With DFT (r2SCAN), we obtain for YRh2GeSi (space group I4mm, no. 107) a dimensionless electron–phonon coupling (EPC) strength λ of 0.38, a Σλ_ν/λ for the three lowest phonon branches (ν = 1–3) of 25 %, a superconducting transition temperature of 0.22 K, an anisotropic Tc of 0.28 K, a Tc (McMillan) of 0.26 K and a Tc^AD of 0.26 K.

Calculations on NaCl-type ScBi with PBEsol+SOC yield a dimensionless electron–phonon coupling (EPC) strength λ of 0.14, a Σλ_ν/λ for the three lowest phonon branches (ν = 1–3) of 42 %, a superconducting transition temperature of 0.00 K, an anisotropic Tc of 0.00 K, a γ (with electron-phonon mass enhancement) of 1.2 mJ/(K² mol of formula units) and a DOS at EF summed over both spin channels of 0.23 per eV per atom.

Calculations on Mg4AuIn2 (space group I4/mmm) with PBEsol+SOC yield a dimensionless electron–phonon coupling (EPC) strength λ of 0.35, a Σλ_ν/λ for the three lowest phonon branches (ν = 1–3) of 26 %, a superconducting transition temperature of 0.00 K, an anisotropic Tc of 0.00 K, a γ (with electron-phonon mass enhancement) of 7.4 mJ/(K² mol of formula units) and a DOS at EF summed over both spin channels of 0.33 per eV per atom.

With PBEsol+SOC, we obtain for ZrNiBi (space group F-43m, no. 216) a dimensionless electron–phonon coupling (EPC) strength λ of 0.61, a Σλ_ν/λ for the three lowest phonon branches (ν = 1–3) of 53 %, a superconducting transition temperature of 2.0 K, an anisotropic Tc of 2.1 K, a Tc (McMillan) of 2.2 K and a Tc^AD of 2.3 K.

With DFT (r2SCAN), we obtain for Heusler TmPd2Sn a dimensionless electron–phonon coupling (EPC) strength λ of 0.97, a Σλ_ν/λ for the three lowest phonon branches (ν = 1–3) of 73 %, a superconducting transition temperature neglecting 4f magnetic moments of 3.9 K, an anisotropic-gap critical temperature with the 4f electrons treated as non-magnetic of 4.0 K, a McMillan Tc neglecting 4f magnetic moments of 4.0 K and an Allen–Dynes Tc neglecting 4f magnetic moments of 4.2 K. As measured, TmPd2Sn (Fm-3m) has a superconducting temperature of 1.77 K (D0_3 (BiF3 type)).

With DFT (r2SCAN), we obtain for Hf2TiN (space group Immm, no. 71) a dimensionless electron–phonon coupling (EPC) strength λ of 0.32, a Σλ_ν/λ for the three lowest phonon branches (ν = 1–3) of 33 %, a superconducting transition temperature of 0.00 K, an anisotropic Tc of 0.00 K, a γ (with electron-phonon mass enhancement) of 5.6 mJ/(K² mol of formula units) and a DOS at EF summed over both spin channels of 0.45 per eV per atom.

Calculations on rock-salt TaC (space group Fm-3m) with PBEsol+SOC yield a dimensionless electron–phonon coupling (EPC) strength λ of 0.77, a Σλ_ν/λ for the three lowest phonon branches (ν = 1–3) of 77 %, a superconducting transition temperature of 7.9 K, an anisotropic Tc of 8.1 K, a Tc (McMillan) of 9.1 K and a Tc^AD of 9.5 K. In experiments on it, the electron–phonon coupling constant is 0.62 and the superconducting temperature is 9.5 K (NaCl type).

With DFT (r2SCAN), we obtain for CaNb2Ru3 (space group P4/mmm, no. 123) a dimensionless electron–phonon coupling (EPC) strength λ of 0.22, a Σλ_ν/λ for the three lowest phonon branches (ν = 1–3) of 18 %, a superconducting transition temperature of 0.00 K, an anisotropic Tc of 0.13 K, a γ (with electron-phonon mass enhancement) of 5.6 mJ/(K² mol of formula units) and a DOS at EF summed over both spin channels of 0.32 per eV per atom.

Calculations on Sr2MgAu4Al3 (space group P-4m2, no. 115) with PBEsol+SOC yield a dimensionless electron–phonon coupling (EPC) strength λ of 0.60, a Σλ_ν/λ for the three lowest phonon branches (ν = 1–3) of 39 %, a superconducting transition temperature of 1.1 K, an anisotropic Tc of 1.2 K, a Tc (McMillan) of 1.4 K and a Tc^AD of 1.5 K.

With PBEsol+SOC, we obtain for ScAu3 (space group Pmmn, no. 59) a dimensionless electron–phonon coupling (EPC) strength λ of 0.28, a Σλ_ν/λ for the three lowest phonon branches (ν = 1–3) of 27 %, a superconducting transition temperature of 0.00 K, an anisotropic Tc of 0.00 K, a γ (with electron-phonon mass enhancement) of 4.7 mJ/(K² mol of formula units) and a DOS at EF summed over both spin channels of 0.39 per eV per atom.

With DFT (r2SCAN), we obtain for Ir5Sn7 (space group I4mm) a dimensionless electron–phonon coupling (EPC) strength λ of 0.39, a Σλ_ν/λ for the three lowest phonon branches (ν = 1–3) of 28 %, a superconducting transition temperature of 0.17 K, an anisotropic Tc of 0.26 K, a Tc (McMillan) of 0.20 K and a Tc^AD of 0.20 K.

Calculations on A15 V3Co with DFT (r2SCAN) yield a dimensionless electron–phonon coupling (EPC) strength λ of 0.27, a Σλ_ν/λ for the three lowest phonon branches (ν = 1–3) of 12 %, a superconducting transition temperature of 0.00 K, an anisotropic Tc of 0.00 K, a γ (with electron-phonon mass enhancement) of 5.9 mJ/(K² mol of formula units) and a DOS at EF summed over both spin channels of 0.49 per eV per atom.

Calculations on MgZn2-type DyMg2 with DFT (r2SCAN) yield a dimensionless electron–phonon coupling (EPC) strength λ of 0.44, a Σλ_ν/λ for the three lowest phonon branches (ν = 1–3) of 22 %, a superconducting transition temperature neglecting 4f magnetic moments of 0.34 K, an anisotropic-gap critical temperature with the 4f electrons treated as non-magnetic of 0.36 K, a McMillan Tc neglecting 4f magnetic moments of 0.41 K and an Allen–Dynes Tc neglecting 4f magnetic moments of 0.41 K.

With DFT (r2SCAN), we obtain for Er4Ni2InGe4 (space group C2/m, no. 12) a dimensionless electron–phonon coupling (EPC) strength λ of 0.27, a Σλ_ν/λ for the three lowest phonon branches (ν = 1–3) of 12 %, a superconducting transition temperature neglecting 4f magnetic moments of 0.00 K, an anisotropic-gap critical temperature with the 4f electrons treated as non-magnetic of 0.00 K, a γ (with electron-phonon mass enhancement) of 9.1 mJ/(K² mol of formula units) and a DOS at EF summed over both spin channels of 0.28 per eV per atom.

Calculations on BaLa2Te3 (space group P-3m1, no. 164) with DFT (r2SCAN) yield a dimensionless electron–phonon coupling (EPC) strength λ of 0.31, a Σλ_ν/λ for the three lowest phonon branches (ν = 1–3) of 21 %, a superconducting transition temperature of 0.00 K, an anisotropic Tc of 0.00 K, a γ (with electron-phonon mass enhancement) of 9.4 mJ/(K² mol of formula units) and a DOS at EF summed over both spin channels of 0.51 per eV per atom.

With DFT (r2SCAN), we obtain for Mg5Ga2 (space group Ibam, no. 72) a dimensionless electron–phonon coupling (EPC) strength λ of 0.40, a Σλ_ν/λ for the three lowest phonon branches (ν = 1–3) of 18 %, a superconducting transition temperature of 0.26 K, an anisotropic Tc of 0.29 K, a Tc (McMillan) of 0.30 K and a Tc^AD of 0.31 K.